Simulation summary

With DFT (PBEsol), we obtain for tetragonal intermetallic MgHfZrPd(110) (P4mm) (slab thickness = 11.5 Å) a theoretical band-gap energy of 0.00 eV.